Calculated properties

crystal	case	theory	remark	lower limit of the log10 uptake rate ratio (bare Si/SiOCH) at 500 °C	lower limit of the log10 uptake rate ratio (bare Si/SiOCH) at 600 °C	upper bound of log₁₀ of the uptake rate on bare silicon relative to SiOCH at 500 °C	upper bound of log₁₀ of the uptake rate on bare silicon relative to SiOCH at 600 °C
bare Si(100), with buckled dimers (p(2×2)) versus methylated amorphous SiO2 (a model of SiOCH), with 2.8 Si-CH3 and 1.4 OH per nm²	initial uptake of AsH3 with no inhibitor, under 10 Pa of precursor	transition-state theory on optB88-vdW//r2SCAN+rVV10 (no better than guessing on published processes)	r2SCAN+rVV10 missed its lab check on sticking probabilities; first steps on ideal surfaces, not a film's selectivity; one patch of a glass that a learned potential made; the limits are for a further step that takes 1 s or no time; the slab may have a lower form; this approach missed its lab check on selectivity	13.9	10.9	16.6	14.9